First-principles data

At the HSE06 level, the (001) surface of Rb2S5 (P212121) (ending in S over RbS, from the bulk band edges) shows a CBM depth below vacuum of 2.4 eV. At the r2SCAN+rVV10 level, the (100) facet of TiCr2Te4 (C2/m) (a half layer of Ti termination above Te) shows a workfunction of 3.1 eV. At the r2SCAN with HSE06 band edges level, a Li-for-Ca substitution in AlCa3P3 (Pnma) (4c site (0.27, 0.25, 0.29)) shows a zero-phonon transition energy for electron capture by the q = 0 defect of 1.20 eV, a Franck–Condon shift for electron capture at charge 0 of 0.30 eV, a mean phonon energy E_ph for capture of an electron by the 0 charge state of 34 meV, a lower bound on the Huang–Rhys factor S for electron capture in charge state 0 of 9.0, a classical electron capture barrier ΔE_b (initial charge 0) of 0.67 eV and an E_em (radiative e⁻ capture, initial charge 0) of 0.90 eV. According to r2SCAN, the (010) facet of Bi3O5 (P-1) (Bi termination above Bi, O and 2 O, from the bulk band edges) has an ionisation energy of 4.4 eV. At the r2SCAN with HSE06 band edges level, Mo on Mg's site in Sr2MgMoO6 (I4/m) (remark: further charges may be stable) shows a ZPL energy for hole capture by the +3 charge state of 2.97 eV, a lattice reorganization energy λ (h⁺ capture, initial q = +3) of 1.12 eV, an average phonon energy ⟨ħω⟩ for hole trapping at a defect of charge +3 of 73 meV, a Huang–Rhys factor S (lower bound, hole capture, q = +3) of 15.3, a classical energy barrier for hole capture by multiphonon emission at charge +3 of 0.76 eV and a luminescence band maximum for radiative capture of a hole by the defect with charge +3 of 1.85 eV. According to r2SCAN with HSE06 band edges, a F-for-O substitution in YTbRb2O4 (P-3m1) (Wyckoff position 2d (1/3, 2/3, 0.91), most favorable growth conditions for the defect) (remark: further charges may be stable) has a ΔE_f(q = +1) with the Fermi energy at the VBM of -2.58 eV. According to HSE06, a Fe-for-Ga substitution next to a Sc-for-Ga substitution in wurtzite gallium nitride (remark: shallow levels aren't counted) has a maximum stable defect charge q of 1 e and a most negative stable charge state of -1 e. At the r2SCAN level, the (010) facet of Ga2PtBa (Cmcm) (Ba termination above 2 Ga) shows a scalar surface stress ½ Tr f (positive if tensile) of 0.6 N/m. According to r2SCAN, the (21-31) surface of Li2MoO4 (R-3) (ending in Li over Li and O, from the bulk band edges) has a CBM depth below vacuum of 2.6 eV. According to r2SCAN, the (001) facet of MgCuBiS3 (P21/m) (S termination above S and Mg) has a surface energy σ of 0.3 J m⁻². According to HSE06, the (100) facet of orthorhombic magnesium tin nitride (MgSnN2 termination above MgSnN2, from the bulk band edges) has a CBM depth below vacuum of 3.7 eV. At the r2SCAN level, the (100) facet of cubic rhenium trioxide (a half layer of O termination above ReO2) shows a surface energy σ of 0.9 J m⁻². At the HSE06 level, a Sc-for-Si substitution next to a Sc-for-Si substitution in 4H-silicon carbide shows an acceptor level (-1/0) above E_v of 0.48 eV, an acceptor level (-1/0) below E_c of 2.66 eV, a double acceptor level (-2/-1) above E_v of 0.93 eV and a double acceptor level (-2/-1) below E_c of 2.21 eV. According to r2SCAN+rVV10, the (010) facet of SnPb3Te4 (Pmn21) (Te termination above Sn) has a scalar surface stress ½ Tr f (positive if tensile) of 0.1 N/m. According to HSE06, a Sb-for-Te substitution in magnesium telluromolybdate (P21212) has a transition level (-1/+1) above E_v of 2.09 eV and a transition level (-1/+1) below E_c of 2.10 eV. At the r2SCAN level, a neutral Pd vacancy defect in InMnPd2 (Fm-3m) (Pd-rich) shows a formation energy before geometry optimization of 1.33 eV and a change in net magnetic moment of 0.1 μ_B. Measurements on SiO2 (amorphous) find an ionisation energy of 9.4 eV. At the r2SCAN level, the (101) surface of α-cristobalite SiO2 (P41212) (ending in O over SiO, from the bulk band edges) shows an ionisation energy of 7.7 eV. At the r2SCAN level, the (110) facet of A15 AuV3 (Au termination above V and, on the other side, V termination above V and V) shows a mean E_surf of 2.43 J m⁻² and an average isotropic surface stress (positive = tensile) of 2.0 N/m. At the r2SCAN+rVV10 with HSE06 band edges level, a Cl-for-S substitution in niobium trisulfide (P21/c) (Wyckoff position 4e at (0.13, 0.07, 0.92)) shows an emission FWHM at 300 K for hole capture in charge state -1 of 0.22 eV. At the r2SCAN level, Pt(i) migration in β-gallium oxide (q = 0) (remark: this method missed its lab check) shows a [0 1 0] migration barrier of 0.87 eV. According to HSE06, F on S's site in Bi2Se2S (R3m) has a donor level (0/+1) above E_v of 1.11 eV and a donor level (0/+1) below E_c of 0.00 eV. According to r2SCAN, the (31-1) facet of Ga4SrO7 (C2/c) (O termination above GaO) has an outward displacement of the outermost O atoms relative to the slab centre of 0.04 Å. At the r2SCAN level, the (0001) facet of Sn3Zr5N (P63/mcm) (a half layer of Zr2N termination above Zr3Sn3) shows a workfunction of 3.3 eV. According to r2SCAN+rVV10, the (001) surface of CuCd2GaSe4 (I-42m) (ending in half a plane of Cd over 2 Se, from the bulk band edges) has a CBM depth below vacuum of 4.3 eV. At the r2SCAN+rVV10 level, YSeCl (Pmmn) shows a theoretical monolayer bandgap E_g of 2.77 eV and a theoretical E_g,dir (monolayer) of 2.91 eV. According to r2SCAN, the (010) surface of Na2Cu5Si4O14 (P-1) (ending in Cu over CuO) has an empty surface state depth below E_C of 1.09 eV and a scalar surface stress ½ Tr f (positive if tensile) of -0.7 N/m. At the r2SCAN with HSE06 band edges level, Mg vacancy in BaMg3(CO3)4 (R32) (in the growth that favours it most) (remark: further charges may be stable) shows a defect formation energy E^f for a mid-gap Fermi level of -0.36 eV. According to r2SCAN, the (100) facet of Co2Sc3Si3 (Cmcm) (Co2Sc3Si3 termination above Co2Sc3Si3) has a scalar surface stress ½ Tr f (positive if tensile) of 1.5 N/m. At the HSE06 level, the (110) facet of TaY2LaO7 (Cmcm) (a half layer of O termination above 2 O and Y, from the bulk band edges) shows a CBM depth below vacuum of 1.8 eV. According to r2SCAN with HSE06 band edges, a N interstitial in lithium aluminum nitride (Ia-3) has a zero-phonon transition energy for electron capture by the q = 0 defect of 1.35 eV, a Franck–Condon shift for electron capture at charge 0 of 0.63 eV, a mean phonon energy E_ph for capture of an electron by the 0 charge state of 105 meV, a lower bound on the Huang–Rhys factor S for electron capture in charge state 0 of 6.0, a classical electron capture barrier ΔE_b (initial charge 0) of 0.21 eV and an E_em (radiative e⁻ capture, initial charge 0) of 0.72 eV. According to r2SCAN+rVV10, the (110) facet of BiAg3Te4 (C2/m) (a half layer of Ag termination above 2 Te) has a scalar surface stress ½ Tr f (positive if tensile) of -0.1 N/m. According to r2SCAN+rVV10 with HSE06 band edges, Al on Be's site in Hg2BeTe3 (Cmc21) has a donor level (0/+1) above E_v of 1.21 eV and a donor level (0/+1) below E_c of 0.01 eV.